Q: What does harmonic transition-state theory on RPBE//rev-vdW-DF2 give for the reaction Al(hfac)(CH3)2* → Al(hfac)(CH3)* + CH3* on Rh(111) (hfac: hexafluoroacetylacetonate)?
A: The log₁₀(k_−1/s⁻¹), reverse step, per site with θ = 1 for each reacting adsorbate, T = 300 °C is 8.2 and the log10 of the reaction probability per incident gas molecule at 300 °C is -10.6.

Q: What does ωB97X-D3(BJ) give for gaseous Cu(OH)(iPr-amd)⁺ (triplet, cation of: (N,N'-diisopropylacetamidinato)(hydroxo)copper)?
A: The E_ZPE is 7.023 eV.

Task: estimate the DFT-r2SCAN result for a B–B defect pair (B_{Ga}–B_{Ga}) in hexagonal GaN (charge +1, C1 symmetry, local vibrational mode: the 7th highest of 13 found about its light atoms, in a phonon gap) (remark: its lab check passed, but had no case like this; further local modes may be missing).
Answer: harmonic frequency ω 488 1/cm and harmonic vibrational wavenumber after ¹¹B → ¹⁰B substitution at both B sites of the defect 492 1/cm

Q: What does r²SCAN on HSE06 geometries give for a H–Be defect pair (H_{i}–Be_{C}) in diamond (C) (charge 0, spin 1/2, about Cs symmetry, nucleus: C with 3 C at 1.50 to 1.52 Å and 1 Be at 1.58 Å, 2.74 Å from the atom with the most spin, mean of 2 alike) (remark: probably depends on the cell's size)?
A: The Voronoi atomic spin population ρ is 0.038 electrons.

Q: What does r²SCAN+rVV10 give for wurtzite GaN with 25% Zn and 25% Ge on the cation sublattice (no applied stress, one SQS realization with cell contents Ga24Zn12Ge12N48, uniformly poled (one domain)) (remark: not checked against measurements)?
A: The C11 is 333 GPa, the C12 is 129 GPa, the C13 is 97 GPa, the C33 is 377 GPa and the C44 is 88 GPa.

Task: estimate the RPBE//r²SCAN+rVV10 result for the etch step (*Si)SiF3 → *SiF + SiF2(g) (SiF2 leaving; once the site has reacted with 2 F2) on Si(111) with one F on each top Si atom (A = 1.15 nm² per surface cell) (remark: r2SCAN+rVV10 missed its lab check on barriers; an adsorbed atom starts beneath the surface; the saddle may be that of another motion).
Answer: ETS − E_products(ads) 0.53 eV

Task: estimate the DFT-HSE06 result for a vacancy–Ge defect pair (V_{O}–Ge_{La}) in A-La2O3 (charge 0, spin 1/2, on the O site with 4 La at a mean 2.39 Å, about Cs symmetry, nucleus: La with 7 O at 2.40 to 2.74 Å, 5.59 Å from the atom with the most spin) (remark: this charge is never the stable one; the isotropic part lacks core polarization).
Answer: ¹³⁹La Fermi contact hyperfine coupling 9.93 MHz and ¹³⁹La dipolar hyperfine term A_dip (A∥ = A_iso + 2A_dip) 1.09 MHz

Task: estimate the DFT-HSE06 result for a Mg–As defect pair (Mg_{Ga}–As_{Ga}) in zinc-blende GaAs (ground-state configuration in each charge state).
Answer: change in defect formation energy at -1.5% volumetric strain under hydrostatic deformation, charge state +1, Fermi level at the VBM 76 meV, change in defect formation energy at +1.5% volumetric strain under hydrostatic deformation, charge state +1, Fermi level at the VBM -74 meV, formation energy relative to the unstrained crystal at -2% biaxial strain in the (001) plane, most stable orientation, defect charge +1, Fermi energy at the valence band edge 180 meV, formation energy relative to the unstrained crystal at +2% biaxial strain in the (001) plane, most stable orientation, defect charge +1, Fermi energy at the valence band edge 2 meV, formation enthalpy change of the defect in charge state +1 with uniaxial loading along [110] to -1% strain, preferred orientation, Fermi energy at the valence-band edge 84 meV and formation enthalpy change of the defect in charge state +1 with uniaxial loading along [110] to +1% strain, preferred orientation, Fermi energy at the valence-band edge 2 meV

Q: What does PBEsol on r²SCAN+rVV10 geometries give for rutile TiO2 with 1 Sb for Ti and 1 N for O in 16 formula units (lowest arrangement found, stress-free, space group Fmm2, the ideal rutile cell's axes a ≤ b) (remark: this method missed its lab check)?
A: The optical relative permittivity parallel to a is 7.16, the high-frequency dielectric constant along b is 7.16 and the ε^∞_cc is 8.67.

Task: estimate the LDA on rescaled PBEsol geometries result for the [0001] step on the (10-10) surface of Co (P63/mmc) (monolayer-high step on the unreconstructed (6-1-50) vicinal surface, 13.5 Å wide terraces with closely spaced top two planes, edge termination second lowest in PBEsol energy, with 5-fold coordinated Co as its least coordinated atom) (remark: the same calculation in r2SCAN+rVV10 missed its lab check).
Answer: formation energy per step-edge period 1170 meV and formation energy per unit length of step edge 298.6 meV/Å

Task: estimate the HSE06 on r²SCAN geometries result for an O vacancy holding one H (charge 0; as H on metal; the missing O was bonded to 1 Ga and 3 Zn; nearest metals Ga at 1.7 Å, Zn at 2.0 Å, Zn at 2.8 Å, Zn at 3.1 Å and Ga at 3.5 Å) in amorphous Ga-Zn oxide (Ga:Zn = 1:2) (remark: not checked against measurements; a learned potential made the glass; the structure isn't a minimum in HSE06; it may ionize in a larger cell; this form is never the stable one in HSE06).
Answer: square root of the second central moment of the full EPR spectrum due to In, Ga and H hyperfine interactions 4.2 mT, standard deviation σ of the entire In, Ga and H hyperfine pattern in ESR after removing the nucleus with the largest contribution 3.2 mT and spin participation ratio (as a fraction of a cell of about 160 atoms) 0.033

Task: estimate the r²SCAN with HSE06 band edges result for the K interstitial (K_{i}) in ordered Mg0.25Zn0.75Se (P-43m) (ordered alloy, chemical potentials referenced to the elemental phases) (remark: a lower state may be missing; not checked against measurements).
Answer: midgap formation energy 0.96 eV and energetically most favorable charge state, Fermi level halfway between VBM and CBM 1 e

Q: What does optB88-vdW//rev-vdW-DF2 give for SiH3N(CH3)2/(CH3)3CN-covered tetragonal MoSi2(112) (Si-terminated, 2.4 (CH3)3CN/nm²) (lateral cell area: 1.65 nm²) (remark: the same calculation in rev-vdW-DF2 missed its lab check on clean surfaces; the clean surface's cell may differ in width; it binds differently on the clean surface)?
A: The coverage-induced change in adsorption energy from the clean surface (positive if weaker) is 0.79 eV.

Task: estimate the PBEsol on HSE06 geometries result for a substitutional Mo impurity at the Ga site (Mo_{Ga}) in monoclinic Ga2O3 (charge +1, spin 1, on the Ga site with 6 O at a mean 2.00 Å, about C1 symmetry, nucleus: Ga with 4 O at 1.82 to 1.87 Å, 3.4 Å from the atom with the most spin).
Answer: Voronoi atomic spin population ρ 0.008 electrons

Q: What does r²SCAN+rVV10//rev-vdW-DF2 give for the reaction Mo((CH3)3CN)2Cl2* → Mo((CH3)3CN)Cl2* + (CH3)3CN* on Mo(110) precovered with 9.1 CO per nm² (lateral cell area: 1.75 nm²) (remark: the same calculation in rev-vdW-DF2 missed its lab check on clean surfaces' barriers; the surface itself rearranges; the layer rearranges into a higher form than its reference, and a lower one may exist; it may split as it lands; a ligand has nearly left the adsorbed molecule; the barrier may be far too high, as the path may not begin at the reactant's lowest pose; only an estimate, as no saddle converged)?
A: The activation energy from the adsorbed reactant is 1.91 eV.

Task: estimate the G0W0@r²SCAN + r²SCAN relaxation energies result for a substitutional Bi impurity at the C site (Bi_{C}) in Si2CN4 (Aea2) (remark: spin-orbit coupling matters here, and is left out; an unsure finite-size correction; the carriers may be the host's own; a charge may not be stable; the host's gap may be too narrow; not converged with the cell's size; not checked against measurements).
Answer: E(3−/2−) - E_VBM 5.79 eV

Q: What does transition-state theory on PBEsol give for a single W adatom on one pseudomorphic layer of Pd grown on Cu(100) (remark: not checked against measurements; the adatom is metastable, as it's lower once it enters or rearranges the surface; the adatom is partly embedded, or the surface buckles under it; probably depends on the cell's size; the added element's arrangement is assumed; the prefactor is assumed, and may be tenfold off)?
A: The site-exchange rate per path with a top-layer atom, 25 °C is 290 s⁻¹, the site-exchange rate per path with a top-layer atom, 100 °C is 44000 s⁻¹, the site-exchange rate per path with a top-layer atom, 250 °C is 1.4e+07 s⁻¹ and the site-exchange rate per path with a top-layer atom, 400 °C is 3.7e+08 s⁻¹.

Q: What does r²SCAN+rVV10 give for HBr adsorbed on a bare anatase TiO2(001) slab (coverage 0.78 per nm², reacted: split into Br (on Ti) and H (on O), 1 Br-H bond opened) (remark: not checked against measurements; the real surface's reconstruction is left out; the surface is metastable, as it has a lower form; other products may be lower)?
A: The reactive adsorption energy from the gas (negative if exothermic) is -2.28 eV.

Q: What does DD-r²SCAN give for Al on Zn's site next to a vacancy of Zn in InGaZnO4 (P2/m) (with its cations ordered, net spin 1 μB at charge 0 and 0 μB at charge -1) (remark: one charge is never the lowest (negative U); such values missed their lab check)?
A: The energy released on relaxing charge state 0 from the equilibrium geometry of charge state -1 to its own is 1.09 eV, the S (q = 0, from the q = -1 geometry) is 40, the effective harmonic phonon energy of the q = 0 potential energy curve in the 0/-1 configuration coordinate diagram is 23 meV, the energy released on relaxing charge state -1 from the equilibrium geometry of charge state 0 to its own is 1.55 eV, the S (q = -1, from the q = 0 geometry) is 43 and the effective harmonic phonon energy of the q = -1 potential energy curve in the 0/-1 configuration coordinate diagram is 33 meV.

Task: estimate the r²SCAN ΔSCF result for a Zn atom (neighbours O at 1.84, 1.93, 1.94 and 2.10 Å; nearest metal Ga at 2.89 Å; 2.39 Å from the defect) at an O vacancy (charge +2; the missing O was bonded to 1 In, 1 Ga and 1 Zn; nearest metals In at 2.1 Å, Ga at 2.1 Å, Zn at 2.4 Å, In at 3.2 Å and Ga at 3.3 Å) in amorphous oxide with a metal composition of In:Ga:Zn = 3:1:1 (remark: not checked against measurements; a learned potential made the glass; without the cell's charged background, about 0.2 eV higher per unit of positive charge).
Answer: EB(Zn 2p) − ⟨EB(Zn 2p, defect-free film)⟩ 0.15 eV

Task: estimate the HSE06 ΔSCF on r²SCAN+rVV10 geometries result for a Si atom (in F2Si; bonded to 2 F, and to C and Si of the surface) of reacted SiF2 (turned into CH3F2Si (with CH3 from the slab, on Si)) on α-cristobalite SiO2(101) surface with 2.4 OSi(CH3)3 and 2.4 OH groups per nm² (θ = 0.61 nm⁻²) (remark: not checked against measurements; one of several forms of this termination; other products may be lower).
Answer: Si 2p3/2 binding energy shift relative to Si bonded to 2 F in gas-phase SiF2 -3.31 eV

Q: What does DFT-PBEsol give for Al3Sc (Pm-3m) (L12 structure, in tension along [221], other stresses relaxed) (remark: the same calculation in r2SCAN missed its lab check)?
A: The theoretical tensile strength, taken at the first true-stress peak is 11.8 GPa.

Task: estimate the rev-vdW-DF2 result for RuO4 adsorbed on Si-precovered Ru(10-15) with 5.9 Si atoms per nm² (lateral cell area: 1.35 nm²).
Answer: net atoms-in-molecules (AIM) charge of the adsorbate -2.88 e, work-function difference between the surface with and without the adsorbate 0.34 eV and harmonic ν_max of the adsorbate 670 1/cm

Task: estimate the ωB97X-D3(BJ) result for the gas-phase ligand exchange Cu(acac)2 + SiH(CH3)3 → CuH(acac) + Si(CH3)3(OC(CH3)(CHC(CH3)(O))) (acac: acetylacetonate).
Answer: 298 K reaction entropy at 1 bar 39.0 J/(mol K) and ΔZPVE from reactants to products -4.0 kJ mol⁻¹

Q: What does harmonic transition-state theory on rev-vdW-DF2 give for decomposition of SiH2I2* to SiHI2* + H* on Ru/Si-terminated RuSi(110) in the CsCl structure type, preloaded with 7.2 Cl/nm² (lateral cell area: 0.97 nm²) (remark: this method missed its lab check on clean surfaces' barriers; the layer rearranges into a higher form than its reference, and a lower one may exist; the surface itself rearranges)?
A: The log₁₀(k_−1/s⁻¹), reverse step, per site with θ = 1 for each reacting adsorbate, T = 300 °C is 6.2.

Task: estimate the DLPNO-CCSD(T)/CBS//B3LYP-D4 plus ωB97M-V/SMD solvation result for the aqueous cleavage of the Si-N bond of SiF3-N(SiH3)2 (a cluster model of silicon nitride) by acid hydrolysis with H3O⁺ (2 further explicit waters, etchant at 1 mol/L, associative path) (remark: this method missed its lab check).
Answer: relative Gibbs energy of the pre-reactive complex (25 °C, separated reactants as zero) 39.6 kJ mol⁻¹, Gibbs free energy of the first transition state (Si-O bond formation) relative to the separated reactants at 25 °C 68.7 kJ mol⁻¹, G_rel of the 1st intermediate (adduct, T = 25 °C, referenced to separated reactants) 68.3 kJ mol⁻¹, ΔG‡(TS2, H transfer) measured from the separated reactants at 25 °C 83.0 kJ mol⁻¹, ΔG of the second intermediate vs. separated reactants (adduct, 25 °C) 47.3 kJ mol⁻¹ and relative Gibbs energy of intermediate 3 (adduct, 25 °C, separated reactants = 0) 39.4 kJ mol⁻¹

Q: What does HSE06 ΔSCF on r²SCAN+rVV10 geometries give for a C atom (in C9H23HfN3; bonded to 2 H, N and C; one of 2 alike) of the adsorbed product of the step O-Hf(NEtMe)3* + O → O-Hf(NEtMe)2(NMeCHMe)* + OH (earlier: Hf(NEtMe)4 binds at O-H and loses NEtMe as HNEtMe) on hydroxylated (-111) surface of monoclinic HfO2 with 2.3 terminal and 2.3 bridging OH groups per nm² (θ = 0.76 nm⁻²) (remark: not checked against measurements; the product may have lower forms)?
A: The C 1s BE shift from C with 2 H, N and C as bonded neighbors in TEMAH vapor is -0.44 eV.

Task: estimate the DFT-r2SCAN result for O migration by the interstitial mechanism in Ti3SiC2 (P63/mmc) (at rest O takes a site of C and pushes that atom out) (remark: not checked against measurements; the lowest interstitial has a host atom off its site, which may take a high barrier to reach; reaching this path from the most stable site may cost more).
Answer: Em in the (001) plane (w/o ZPE) 1.20 eV and ZPE-corrected diffusion barrier in the (001) plane 1.17 eV

Task: estimate the HSE06-D3(BJ)//r²SCAN+rVV10 result for the reaction NH3(g) → NH2* + H* (dissociative adsorption; NH2 goes to the In atom and H to the P atom) at two bonded surface atoms (bare In and bare P) on pristine InP(110) (lateral cell size 1.47 nm²) (remark: its k-points omit Γ, so the gap may be too wide).
Answer: theoretical band gap of the thin slab before the reaction step (surface states included) 2.37 eV, E_HOMO − E_vac of the slab before the reaction step -5.83 eV, energy of the slab's lowest unoccupied state relative to the vacuum level before reaction -3.46 eV and theoretical thin-slab band gap including surface states with the products adsorbed 2.17 eV

Task: estimate the r²SCAN+rVV10 result for wurtzite GaN with 8.33% Zn and 8.33% Hf on the cation sublattice (film orientation (0001), -2% biaxial strain, single quasi-random Ga40Zn4Hf4N48 supercell, lowest unconstrained path located for switching 48 formula units).
Answer: volume per cation at the transition state 23.26 Å3, c/a ratio in the transition-state geometry 1.710 and theoretical electronic band gap (at the transition state) 2.03 eV

Q: What does DFT-r2SCAN give for an O atom (bonded to 2 In and 2 Zn at 1.93 to 2.24 Å) in amorphous oxide with a metal composition of In:Ga:Zn = 5:1:6 (pristine structure from quench run 5) (remark: such values missed their lab check; a learned potential made the glass)?
A: The ¹⁷O quadrupole coupling constant (C_Q) is 4.23 MHz and the quadrupolar asymmetry is 0.20.

Task: estimate the DFT-HSE06 result for Ir on Si's site in beta-Si3N4 (P63/m) (charge -2, spin 1/2, about C1 symmetry, nucleus: N with 3 Si at 1.73 to 1.78 Å, 3.09 Å from the atom with the most spin) (remark: the ground state is unsure).
Answer: l = 1 component of the spin population in the atom's PAW sphere 0.026 electrons